When wurtzite AlN co-doped with Sr (8.33% of cation sites) and Sn (8.33% of cation sites) (stress-free, one quasi-random Al40Sr4Sn4N48 cell) is calculated with HSE06 on r2SCAN+rVV10 geometries (remark: this method missed its lab check), the theoretical band-gap energy (counting any defect levels) is 3.07 eV.
When a substitutional As impurity at the N site in monoclinic Al$_7$BN$_8$ (Cm) (an ordered alloy, on the 2a site with 1 B + 3 Al neighbours at a mean 1.83 Å) is calculated with HSE06 hybrid DFT (remark: this charge state isn't settled), the nearest-neighbor As-N distance (charge state +6) is 1.84 angstrom, the off-center distance of the As dopant, charge state +6 is 1.65 angstrom, the nearest-neighbor As-N distance (charge state +2) is 2.00 angstrom, the off-center distance of the As dopant, charge state +2 is 0.24 angstrom, the nearest-neighbor As-B distance (charge state 0) is 2.00 angstrom and the off-center distance of the As dopant, charge state 0 is 0.05 angstrom.
When a substitutional F impurity at the O site next to a substitutional La impurity at the Hf site in tetragonal HfSiO$_4$ (I4$_1$/amd) (charge 0, atom: O with 1 Si at 1.60 Å, 1 Hf at 2.15 Å and 1 La at 2.30 Å, 2.3 Å from the defect) is calculated with HSE06 ΔSCF on r2SCAN geometries (remark: such values missed their lab check), the O 1s binding energy shift with respect to the pristine bulk is -0.43 eV.
When reaction of adsorbed hfac with adsorbed O to give CF$_3$C(O)CC(CF$_3$)O* and OH* on Ir(100) (hfac: hexafluoroacetylacetonate) is calculated with rev-vdW-DF2 (remark: the barrier may be too low, as DFT didn't follow the whole path), the length of the breaking C-H bond in the transition state is 1.58 angstrom, the H–O distance in the transition state, forming bond is 1.11 angstrom, the TS imaginary mode frequency with a frozen slab (absolute value) is 487 1/cm, the Bader charge on the adsorbate in the transition state (net) is -1.67 e and the ΔZPE‡ (forward) is -0.15 eV.
We ran PBEsol on HSE06 geometries on a substitutional N impurity at the P site next to a substitutional S impurity at the P site in GaP (charge 0, spin 1/2, about Cs symmetry) (remark: this charge is never the stable one) and found that its sum of Ga atomic spin populations is 0.52 electrons, its sum of N atomic spin populations is 0.09 electrons, its sum of P atomic spin populations is 0.34 electrons and its sum of S atomic spin populations is 0.05 electrons.
When one F atom on free-standing graphene with a Stone-Wales defect (at the transition state for passing through) is calculated with r2SCAN+rVV10 (remark: bonds of the sheet break open), the highest harmonic vibrational frequency of the guest (sheet fixed) is 803 1/cm, the 2nd largest harmonic wavenumber from the guest-only partial Hessian (sheet frozen) is 508 1/cm and the 3rd-highest guest vibrational wavenumber in the frozen-sheet harmonic approximation, imaginary as negative is -246 1/cm.
We ran r2SCAN meta-GGA on an O atom (bonded to 1 In, 1 Ga and 1 Zn at 1.92 to 2.17 Å) in amorphous phase of In-Ga-Zn-O with 3:2:1 cation stoichiometry (defect-free, quenched sample 8) (remark: such values missed their lab check; a learned potential made the glass) and found that its nuclear quadrupole coupling constant C_Q of ¹⁷O is 3.99 MHz and its asymmetry parameter of the nuclear quadrupole interaction is 0.63.
When an O atom (in HO4Ru; bonded to Ru, and to 2 Si of the surface) of reacted RuO4 (split into HO3Ru (with H from the slab, on Si) and O (on Si)) on Si(110), with one H on each top Si atom (coverage 0.80 per nm²) is calculated with r2SCAN ΔSCF on r2SCAN+rVV10 geometries (remark: its lab check passed, but had no case like this; other products may be lower), the O 1s binding energy (referenced to the vacuum level of the adsorbate-free surface, calibrated to one measured line) is 535.88 eV.
We ran HSE06 hybrid DFT on a substitutional La impurity at the Hf site next to a substitutional Lu impurity at the Hf site in monoclinic HfO$_2$ (charge -1, spin 1/2, about C1 symmetry, nucleus: Hf with 7 O at 2.01 to 2.32 Å, 2.07 Å from the atom with the most spin) (remark: this charge is never the stable one) and found that its spin density integrated over the atom's Voronoi cell is -0.015 electrons, its s-projected spin magnetization within the atom's PAW sphere is -0.001 electrons, its atomic p spin population ρ$_p$ (PAW sphere) is -0.001 electrons and its d-orbital spin population in the atom's PAW sphere is -0.015 electrons.
We ran HSE06 hybrid DFT on a substitutional Ir impurity at the Ga site in GaN (charge +1, spin 1/2, about Cs symmetry, nucleus: Ga with 4 N at 1.94 to 1.99 Å, 3.25 Å from the atom with the most spin, mean of 2 alike) (remark: the isotropic part lacks core polarization) and found that its isotropic hyperfine parameter a(⁶⁹Ga) is 43.4 MHz and its Ga-69 dipolar hyperfine constant A$_{dip}$ (A∥ = A$_{iso}$ + 2A_dip) is 2.91 MHz.
When the etch step *Si + *NH2 + HBr(g) → *Si-Br + NH3(g) (HBr turning NH2 into NH3; once the site has reacted with 2 HBr) on bare β-Si$_3$N$_4$(0001) slab (1.50 nm² cell) is calculated with r2SCAN+rVV10 (remark: not checked against measurements; a higher saddle may lie on the way; a ligand bridges two atoms, which the equation doesn't show; includes a rearrangement after desorption; the surface is metastable, as it has a lower form), the largest forward energy span between any two states of the reaction profile, including desorption is 2.08 eV.
We ran r2SCAN meta-GGA on a substitutional Bi impurity at the Si site in orthorhombic Si$_2$N$_2$O (Cmc2$_1$) (net spin 0 μB at charge +1 and 1 μB at charge 0) (remark: this method missed its lab check) and found that its E(+/0) - E$_{VBM}$ is 1.15 eV and its donor ionization energy (+/0) is 4.48 eV.
When W impurity in orthorhombic TiSi (Pnma) (rich limits set by the pure elements or spontaneous vacancies, ignoring other compounds) is calculated with r2SCAN meta-GGA (remark: not checked against measurements; this route is in doubt), the equilibrium interstitial diffusion activation energy Q in the Ti-rich limit, measured from its lowest-energy site is 5.58 eV and the equilibrium interstitial diffusion activation energy Q in the Si-rich limit, measured from its lowest-energy site is 7.19 eV.
When an O atom (bonded to 1 In, 1 Ga and 1 Zn; 3.77 Å from the defect) at an O vacancy (charge 0; the missing O was bonded to 2 In and 2 Zn; nearest metals In at 1.8 Å, In at 1.9 Å, Zn at 2.0 Å, Zn at 2.6 Å and Ga at 3.7 Å) in amorphous In-Ga-Zn oxide (In:Ga:Zn = 5:1:6) is calculated with LAK on r2SCAN geometries (remark: such values missed their lab check; a learned potential made the glass), the nuclear quadrupole coupling constant C_Q of ¹⁷O is 3.59 MHz.
When a surface Zr atom (bonded to 6 O, and to O of the adsorbate; 1.0 Å below the adsorbate-free surface's top heavy atom) beside the adsorbed product of the step O-H* + AlMe2(OiPr) → O-AlMe(OiPr)* + CH4 on hydroxylated monoclinic ZrO2(001), with 7.5 bridging OH per nm² (coverage 0.93 per nm²) is calculated with r2SCAN+rVV10 (remark: the product may have lower forms), the shortest Zr–O bond length is 2.01 angstrom, the Zr-O bond length (max) is 2.37 angstrom and the substrate–adsorbate bond distance d(Zr–O) is 2.22 angstrom.
When interfacial Sc at coincident Mo(110)/TiN(001) (substituting on the most compressed Mo site, one solute atom per 0.84 nm², matched at 12:10 surface cells, rotated by 26.2°, TiN strained by -1.9% and -4.1%) is calculated with r2SCAN meta-GGA (remark: not checked against measurements; an idealized interface, with no sites tried inside the TiN), the energy change on moving the solute from a substitutional site in bulk Mo to the segregation site is 0.44 eV.
When a Zn atom (bonded to 4 O at 1.89 to 2.11 Å) in amorphous In-Ga-Zn oxide (In:Ga:Zn = 2:1:2) (defect-free, quenched sample 5) is calculated with r2SCAN meta-GGA (remark: such values missed their lab check; a learned potential made the glass), the QCC C_Q for Zn-67 is 24.8 MHz and the asymmetry parameter of the nuclear quadrupole interaction is 0.80.
When an O atom (bonded to 2 Ga and 1 Zn at 1.84 to 2.08 Å) in amorphous In-Ga-Zn oxide (In:Ga:Zn = 1:4:1) (defect-free, quenched sample 4) is calculated with r2SCAN meta-GGA (remark: such values missed their lab check; a learned potential made the glass), the nuclear quadrupole coupling constant C_Q of ¹⁷O is 5.15 MHz and the asymmetry parameter of the nuclear quadrupole interaction is 0.63.
When the reaction CH3CNCH* → CH2CNCH* + H* on Co/Si-terminated CoSi2(110) is calculated with harmonic transition-state theory on optB88-vdW//rev-vdW-DF2 (remark: the same calculation in rev-vdW-DF2 missed its lab check on barriers), the log10(k$_f$/s⁻¹) at 200 °C is 6.1, the log10(k$_f$/s⁻¹) at 300 °C is 7.3, the log10(k$_f$/s⁻¹) at 400 °C is 8.1 and the log₁₀(k_−1/s⁻¹), reverse step, per site with θ = 1 for each reacting adsorbate, T = 300 °C is 9.4.
When gaseous Ru(C2H4)(CO)4 (name: tetracarbonyl(ethylene)ruthenium) is calculated with G0W0@ωB97X-D3(BJ)//ωB97X-D3(BJ) (remark: not checked against measurements), the binding energy of occupied level 19, counted from the highest, with levels of like energy grouped is 24.0 eV and the binding energy of occupied level 20, counted from the highest, with levels of like energy grouped is 35.0 eV.
We ran r2SCAN ΔSCF on r2SCAN+rVV10 geometries on a C atom (bonded to 2 C and O) of intact adsorbed hexafluoroacetylacetone (enol) on Ge(100)-p(2×2) (clean, buckled dimers) (coverage 0.78 per nm²) (remark: its lab check passed, but had no case like this; less sure, as electrons probably drifted into a level that the hole pulls down) and found that its C 1s binding energy (referenced to the vacuum level of the adsorbate-free surface, calibrated to one measured line) is 290.92 eV.
When the reaction Ni(Me-amd)2* → Ni(Me-amd)* + Me-amd* on Al/Ni-terminated NiAl(110) precovered with 11.0 H per nm² (1.64 nm² cell, Me-amd: N,N'-dimethylacetamidinate) is calculated with harmonic transition-state theory on rev-vdW-DF2 (remark: this method missed its lab check on clean surfaces' barriers; the barrier may be far too high, as the path may not begin at the reactant's lowest pose; may be too fast, as any rise to the separated fragments isn't counted), the log10(k$_f$/s⁻¹) at 200 °C is 0.0, the log10(k$_f$/s⁻¹) at 300 °C is 2.4, the log10(k$_f$/s⁻¹) at 400 °C is 4.1 and the log10(reaction probability per collision from the gas) at 300 °C, site blocking by the layer ignored is 0.0.
When HfS$_2$ (P-3m1) with 5.56% N substitution for S (1.7×10²¹ cm⁻³) (bulk layered crystal, periodic array of neutral dopants, at the undoped r2SCAN+rVV10 lattice, no spin-orbit coupling) is calculated with LAK on r2SCAN+rVV10 geometries (remark: the same calculation in HSE06 missed its lab check), the theoretical change in E$_g$ on adding as many holes to the undoped host in jellium is 0.052 eV, the optical effective mass of the undoped host with the same number of holes in a jellium background is 0.944 m₀ and the unscreened free-carrier plasma energy of the dopant-free host under p-type jellium doping to the same carrier concentration is 1.56 eV.
When an ordered monolayer of the aminosilane C14H16F17NSi (O-H* + R-SiMe2(NMe2) → O-SiMe2R* + HNMe2, R = 1H,1H,2H,2H-perfluorodecyl) on hydroxylated alpha-Al$_2$O$_3$(1$\bar{1}$02), 4.1 terminal OH nm⁻² and 4.1 bridging OH nm⁻² is calculated with BEEF-vdW on rev-vdW-DF2 geometries (remark: not checked against measurements; a small difference, which magnifies errors), the differential reaction energy per molecule from 2.05 to 2.74 molecules/nm² (negative = favorable) is -0.5 eV.
When the aqueous conversion of [Cr(C2H8NO)(OH)(H2O)4]³⁺ (octahedral, quartet, ligand bound by 1 alcohol OH, protonated at amine N and coordinated alcohol O) to [Cr(C2H7NO)(H2O)5]³⁺ (octahedral, quartet, ligand bound by 1 alcohol O, protonated at amine N) (balanced by liquid water; ligand, in any protonation state: ethanolamine) is calculated with ωB97M-V/SMD//B3LYP-D4 with no outer waters (remark: not checked against measurements), the standard Gibbs free energy change at 25 °C is -2.2 kJ mol⁻¹.
When the reaction Zr* + F* + HI(g) → ZrI* + HF(g) at a top Zr atom (originally bonded to 6 F) on amorphous ZrF4 (1.39 nm² cell) is calculated with RPBE//r2SCAN+rVV10 (remark: not checked against measurements; one site of one small amorphous model), the reaction energy of ligand uptake is 0.50 eV.
When the reaction RhCp(CO)2* → Rh(cyclo[CCHCHCHCH])(CO)2* + H* on Rh(211) precovered with 7.9 O per nm² (1.78 nm² cell) is calculated with rev-vdW-DF2 (remark: this method missed its lab check on clean surfaces' barriers; the layer rearranges into a higher form than its reference, and a lower one may exist; the clean surface was searched harder than the layer), the TS energy shift, covered minus clean surface, gas-referenced is 2.95 eV.
We ran r2SCAN with half a core hole on an O atom (neighbours Ga at 1.79 Å (which has 4 O), Ga at 1.88 Å (5 O), Ga at 1.92 Å (6 O)) in Ga$_2$O$_3$ in the amorphous state (defect-free, quenched sample 5, 1 eV broadening, energy scale calibrated to ZnO's measured peak) (remark: not checked against measurements; a learned potential made the glass) and found that its O K-edge XANES peak height (absolute cross section, peak 1 of 3) is 1.34 Mb, its oxygen K-edge photoabsorption cross section at peak 2 of 3 is 1.05 Mb and its absolute height of the 3rd of 3 oxygen K-edge absorption peaks is 0.97 Mb.
When vacancy-mediated migration of Ir in trigonal V$_2$N (P$\bar{3}$1m) (on V's site, paired with a vacancy of V) is calculated with RPBE on r2SCAN geometries (remark: not checked against measurements), the solute–vacancy binding energy (positive = attractive) is 0.48 eV.
When an O vacancy with added N near the interface of amorphous HfO2 on amorphous In2O3 (0.0 Å into the amorphous HfO2 from interface 1) is calculated with TASK (remark: one site in one model; shallow levels aren't counted; the defect moves or rebonds away from this site; includes a wider rearrangement of the stack; a more oxidized form may be more stable; its depth differs with its charge), the stable charge state q at E$_F$ = E$_V$ (amorphous In$_2$O$_3$) is 5 e.
When interstitial-type O defect near the boundary of non-crystalline Al$_2$O$_3$ on non-crystalline InGa$_3$Zn$_2$O$_8$ (0.2 Å into the amorphous InGa3Zn2O8 from interface 1, bonded to 1 O at charge +2, bonded to 2 Ga + 2 Zn at charge -2) is calculated with r2SCAN meta-GGA (remark: one site in one model; shallow levels aren't counted; includes a wider rearrangement of the stack; its depth differs with its charge), the stable charge state q at E$_F$ = E$_V$ (amorphous InGa$_3$Zn$_2$O$_8$) is 2 e and the stable charge state with the Fermi level at the conduction band minimum of a-InGa$_3$Zn$_2$O$_8$ is -2 e.
We ran DFT (PBEsol) on Sn on the Ti site at the (131) twin boundary in C54 TiSi$_2$ (one solute atom per 0.73 nm², with a the shortest axis and c the longest) (remark: not checked against measurements; may depend strongly on the coverage) and found that its Rice-Wang ΔW$_{sep}$ per solute, no solute migration to a better surface site after cleavage (< 0 embrittling) is -1.32 eV.